TaWS4 (space group P-6m2) by DFT-LDA (remark: doubtful: it includes the strain energy of another functional's geometry) => formation energy -1.1 eV atom⁻¹
Pd2Au (space group Immm) by PBEsol+SOC => density of states within about 0.2 eV of the Fermi energy 1.246 states/eV per atom
NaVGe3O8 (space group P-1) by PBE+U => net magnetization 0.0 μB/atom
Mg2ZnCdO4 (space group P-4m2), -1% uniaxial strain along [110] by DFT (PBEsol) => hole effective mass (harmonic mean over directions) 0.693 m_e, strain-induced change in total energy 0.116 meV per atom, σ_uniaxial (tensile > 0) -0.488 GPa